Simulation summary

Compound & Symmetry & Functional & Result \\
\hline
Y3PdCu2 & P4/mmm, No. 123 & GGA-PBEsol & elastic stiffness constant C33 127.4 GPa; elastic stiffness constant C44 37.89 GPa; directionally averaged bare plasma frequency 4.807 eV; unscreened plasma energy in the basal plane 5.102 eV; intraband plasma frequency ω_p (E ∥ c) 4.155 eV; direction-averaged ρλ 11.01 10⁻¹⁶ Ω m² \\
MgAgCl3 & P-31m, No. 162 & GGA-PBEsol & elastic stiffness constant C33 24.08 GPa; elastic stiffness constant C44 1.29 GPa; ν_H 0.380 \\
LaSc3O6 & R3 & GGA-PBEsol & elastic stiffness constant C33 206.4 GPa; elastic stiffness constant C44 68.54 GPa; ν_H 0.305; polycrystalline P-wave velocity 7.181 km/s; transverse elastic wave velocity in the polycrystal 3.802 km/s; Debye temperature (elastic) 545.5 K \\
ordered Ta2W0.5Mo0.5 & P4/mmm, No. 123 & GGA-PBEsol & elastic stiffness constant C33 340.0 GPa; elastic stiffness constant C44 46.90 GPa; ν_H 0.381; polycrystalline P-wave velocity 4.358 km/s; transverse elastic wave velocity in the polycrystal 1.911 km/s; Debye temperature (elastic) 250.6 K \\
ordered Mg0.2Cd0.8Te & I-4, No. 82 & r²SCAN & elastic stiffness constant C33 50.78 GPa; elastic stiffness constant C44 19.57 GPa; highest Γ-point phonon frequency of the simulation cell 242.0 cm-1; ν_H 0.343; polycrystalline P-wave velocity 3.319 km/s; transverse elastic wave velocity in the polycrystal 1.623 km/s \\
Ba2MgF6 & I4/mmm, No. 139 & GGA-PBEsol & elastic stiffness constant C33 85.65 GPa; elastic stiffness constant C44 34.73 GPa; ν_H 0.276; polycrystalline P-wave velocity 4.604 km/s; transverse elastic wave velocity in the polycrystal 2.559 km/s; Debye temperature (elastic) 347.1 K \\
YTiMoIr2 & I-4m2, No. 119 & GGA-PBEsol & elastic stiffness constant C33 259.5 GPa; elastic stiffness constant C44 54.66 GPa; directionally averaged bare plasma frequency 3.773 eV; unscreened plasma energy in the basal plane 4.083 eV; intraband plasma frequency ω_p (E ∥ c) 3.061 eV; direction-averaged ρλ 13.67 10⁻¹⁶ Ω m² \\
MgScZn & P-62m, No. 189 & r²SCAN & elastic stiffness constant C33 76.51 GPa; elastic stiffness constant C44 70.61 GPa; ν_H 0.245; polycrystalline P-wave velocity 5.609 km/s; transverse elastic wave velocity in the polycrystal 3.260 km/s; Debye temperature (elastic) 398.5 K \\
Ti3RhPt2 & P4/mmm, No. 123 & GGA-PBEsol & elastic stiffness constant C33 341.0 GPa; elastic stiffness constant C44 86.18 GPa; directionally averaged bare plasma frequency 5.489 eV; unscreened plasma energy in the basal plane 5.251 eV; direction-averaged ρλ 6.635 10⁻¹⁶ Ω m²; (ρλ)_ab 6.399 10⁻¹⁶ Ω m² \\
RbCl2F & P4/mmm, No. 123 & B3LYP & elastic stiffness constant C33 50.58 GPa; elastic stiffness constant C44 0.65 GPa; ν_H 0.372 \\
Zr3PdCu2Al3 & P-62m, No. 189 & HSE & elastic stiffness constant C33 194.2 GPa; elastic stiffness constant C44 101.8 GPa; ν_H 0.268; polycrystalline P-wave velocity 6.024 km/s; transverse elastic wave velocity in the polycrystal 3.392 km/s; Debye temperature (elastic) 437.6 K \\
Ti4Al3 & I4/mmm & GGA-PBEsol & elastic stiffness constant C33 144.0 GPa; elastic stiffness constant C44 46.38 GPa; ν_H 0.339; polycrystalline P-wave velocity 6.459 km/s; transverse elastic wave velocity in the polycrystal 3.189 km/s; Debye temperature (elastic) 421.6 K \\
CaZn2GaSi & I4mm, No. 107 & HSE & elastic stiffness constant C33 159.9 GPa; elastic stiffness constant C44 59.09 GPa; ν_H 0.189; polycrystalline P-wave velocity 5.359 km/s; transverse elastic wave velocity in the polycrystal 3.318 km/s; Debye temperature (elastic) 410.4 K \\
Ni3AuSn2 & P6/mmm & GGA-PBEsol & elastic stiffness constant C33 245.7 GPa; elastic stiffness constant C44 52.89 GPa; directionally averaged bare plasma frequency 4.599 eV; unscreened plasma energy in the basal plane 3.557 eV; intraband plasma frequency ω_p (E ∥ c) 6.175 eV; direction-averaged ρλ 14.75 10⁻¹⁶ Ω m² \\
BaMgSiSn2 & I-4m2, No. 119 & HSE & elastic stiffness constant C33 57.06 GPa; elastic stiffness constant C44 9.80 GPa; ν_H 0.369; polycrystalline P-wave velocity 3.418 km/s; transverse elastic wave velocity in the polycrystal 1.558 km/s; Debye temperature (elastic) 170.9 K \\
Ca2CuN2 & I4/mmm & GGA-PBEsol & elastic stiffness constant C33 232.4 GPa; elastic stiffness constant C44 36.08 GPa; directionally averaged bare plasma frequency 2.782 eV; unscreened plasma energy in the basal plane 2.852 eV; intraband plasma frequency ω_p (E ∥ c) 2.636 eV; direction-averaged ρλ 17.55 10⁻¹⁶ Ω m² \\
Rb3YCl6 & R-3, No. 148 & GGA-PBEsol & elastic stiffness constant C33 16.68 GPa; elastic stiffness constant C44 5.24 GPa; ν_H 0.340; polycrystalline P-wave velocity 2.823 km/s; transverse elastic wave velocity in the polycrystal 1.391 km/s; Debye temperature (elastic) 142.7 K \\
Cs2ZnF4 & I4/mmm & GGA-PBEsol & elastic stiffness constant C33 54.21 GPa; elastic stiffness constant C44 9.07 GPa; ν_H 0.316; polycrystalline P-wave velocity 3.278 km/s; transverse elastic wave velocity in the polycrystal 1.700 km/s; Debye temperature (elastic) 213.9 K \\
ordered WNbGe0.5Si3.5 & P4mm, No. 99 & GGA-PBEsol & elastic stiffness constant C33 459.7 GPa; elastic stiffness constant C44 201.1 GPa; ν_H 0.180; polycrystalline P-wave velocity 7.212 km/s; transverse elastic wave velocity in the polycrystal 4.507 km/s; Debye temperature (elastic) 612.2 K \\
strontium zincate & P3_121, No. 152 & HSE & elastic stiffness constant C33 136.3 GPa; elastic stiffness constant C44 35.47 GPa; highest Γ-point phonon frequency of the simulation cell 638.2 cm-1; ν_H 0.346; polycrystalline P-wave velocity 5.384 km/s; transverse elastic wave velocity in the polycrystal 2.611 km/s \\
ZnReO3 & R-3, No. 148 & GGA-PBEsol & elastic stiffness constant C33 353.0 GPa; elastic stiffness constant C44 42.42 GPa; ν_H 0.362; polycrystalline P-wave velocity 5.516 km/s; transverse elastic wave velocity in the polycrystal 2.565 km/s; Debye temperature (elastic) 395.7 K \\
ScAgS2 & P-42_1m, No. 113 & GGA-PBEsol & elastic stiffness constant C33 109.2 GPa; elastic stiffness constant C44 43.43 GPa; highest Γ-point phonon frequency of the simulation cell 310.8 cm-1; ν_H 0.298; polycrystalline P-wave velocity 5.173 km/s; transverse elastic wave velocity in the polycrystal 2.774 km/s \\
LaTaAsO & P4/nmm & GGA-PBEsol & elastic stiffness constant C33 135.2 GPa; elastic stiffness constant C44 59.94 GPa; ν_H 0.317 \\
Hf2ZrS3Te3 & P3m1, No. 156 & r2SCAN+rVV10 & elastic stiffness constant C33 35.27 GPa; elastic stiffness constant C44 10.66 GPa; ν_H 0.222 \\
Ru3HgSiGe & I4/mmm & GGA-PBEsol & elastic stiffness constant C33 297.0 GPa; elastic stiffness constant C44 67.89 GPa; ν_H 0.335; polycrystalline P-wave velocity 5.193 km/s; transverse elastic wave velocity in the polycrystal 2.590 km/s; Debye temperature (elastic) 358.1 K \\
LaCoSn5 & P4/mmm & r²SCAN & elastic stiffness constant C33 122.2 GPa; elastic stiffness constant C44 20.47 GPa; ν_H 0.324; polycrystalline P-wave velocity 3.717 km/s; transverse elastic wave velocity in the polycrystal 1.896 km/s; Debye temperature (elastic) 219.3 K \\
Ni3InAl2 & P4/mmm & GGA-PBEsol & elastic stiffness constant C33 236.0 GPa; elastic stiffness constant C44 87.56 GPa; directionally averaged bare plasma frequency 6.327 eV; unscreened plasma energy in the basal plane 6.844 eV; intraband plasma frequency ω_p (E ∥ c) 5.140 eV; direction-averaged ρλ 9.265 10⁻¹⁶ Ω m² \\
Mg3CuAl3Ge2 & P-62m, No. 189 & GGA-PBEsol & elastic stiffness constant C33 140.8 GPa; elastic stiffness constant C44 36.88 GPa; ν_H 0.256; polycrystalline P-wave velocity 5.821 km/s; transverse elastic wave velocity in the polycrystal 3.332 km/s; Debye temperature (elastic) 426.5 K \\
Hf2NiGa3 & R-3m, No. 166 & HSE & elastic stiffness constant C33 284.5 GPa; elastic stiffness constant C44 74.72 GPa; ν_H 0.257; polycrystalline P-wave velocity 4.795 km/s; transverse elastic wave velocity in the polycrystal 2.741 km/s; Debye temperature (elastic) 360.6 K \\
CaRhNiSi2 & I-4m2, No. 119 & GGA-PBEsol & elastic stiffness constant C33 198.9 GPa; elastic stiffness constant C44 79.11 GPa; ν_H 0.284; polycrystalline P-wave velocity 6.147 km/s; transverse elastic wave velocity in the polycrystal 3.374 km/s; Debye temperature (elastic) 448.5 K \\
NbMoAl10 & P312, No. 149 & GGA-PBEsol & elastic stiffness constant C33 259.7 GPa; elastic stiffness constant C44 96.01 GPa; ν_H 0.208; polycrystalline P-wave velocity 7.604 km/s; transverse elastic wave velocity in the polycrystal 4.619 km/s; Debye temperature (elastic) 608.5 K \\
ordered Hf0.5Zr0.5TaSi & I4mm, No. 107 & GGA-PBEsol & elastic stiffness constant C33 351.8 GPa; elastic stiffness constant C44 88.46 GPa; ν_H 0.324 \\